Calculated properties

Cd2Os2O7 (space group Fd-3m)
functional: r2SCAN
enthalpy of formation: -1.24 eV/atom

cubic tetranickel nitride
functional: PBEsol
bulk modulus B_0: 236 GPa

In2SbSe5 (space group P3m1)
functional: r2SCAN+rVV10
enthalpy of formation: -0.49 eV/atom

Mo2O5 (space group P-1)
functional: r2SCAN+U
site magnetic moment (max.): 1.50 Bohr magnetons
volume magnetization μ_0M: 0.00 T
E(lowest non-FM order) − E(FM): -9 meV per magnetic atom

LaMg2MnGaP4 (space group P21/c)
functional: r2SCAN+rVV10
site magnetic moment (max.): 4.09 Bohr magnetons
volume magnetization μ_0M: 0.00 T
E(lowest non-FM order) − E(FM): -20.4 meV per magnetic atom

intermetallic FeCo₂Pd₂Pt (space group Amm2)
functional: r2SCAN
enthalpy of formation: -0.10 eV/atom

Hf₂B₂Bi (space group P-6m2)
functional: r2SCAN
ρ_calc: 12.86 g cm⁻³
energy relative to the most stable decomposition products: 164 meV atom⁻¹
crystal binding energy relative to isolated atoms: 6.06 eV/atom
density of states at the Fermi level: 0.35 per eV per atom

MnSe2 (space group Pnnm)
functional: r2SCAN
maximum spin polarization of the current over all directions: 39 %
maximal altermagnetic spin-splitting energy: 0.44 eV
average altermagnetic (AM) splitting of opposite-spin bands: 0.072 eV
E(lowest non-altermagnetic order) − E(lowest altermagnetic order): 21.7 meV per magnetic atom

CuAlTeSe (space group Cc)
functional: r2SCAN
magnetic moment: 0.00 Bohr magnetons per atom

manganese molybdenum germanide (Mn₂MoGe) (space group Fm-3m), double counting: fixed, bands: pbesol, kelvin: 600
functional: PBEsol+DMFT at 600 K with a fixed double counting, paramagnetic
energy gap from paramagnetic DMFT: 0.0 eV
effective mass enhancement from dynamical mean-field theory: 1.32
linear specific-heat coefficient γ (DMFT, per f.u.): 5.8 mJ/(mol K²)
maximum persistent local magnetic moment along one axis in the paramagnetic state (DMFT): 0.19 Bohr magnetons
highest DMFT-calculated instantaneous local moment along the quantization axis: 1.89 Bohr magnetons

BaBiMnFeO₅ (space group P4/nmm)
functional: r2SCAN+U
calculated minimum direct band gap: 1.66 eV

intermetallic VPt₃(211) slab (space group Pm-3m)
functional: LDA
surface energy per unit area: 2.51 J m⁻²

ZnMnO2 (space group P3m1)
functional: r2SCAN+U
enthalpy of formation: -1.82 eV/atom

LiMg₃Co₄Mn₈S₁₆(112) slab (space group P-4m2)
functional: r2SCAN
surface energy per unit area: 0.67 J m⁻²

Ga₂AlSbTe₆ (space group R-3m)
functional: r2SCAN+rVV10
magnetic moment: 0.00 Bohr magnetons per atom

LiYFe2Zr2N6 (space group Cm)
functional: r2SCAN
ρ_calc: 5.19 g cm⁻³
crystal binding energy relative to isolated atoms: 5.71 eV/atom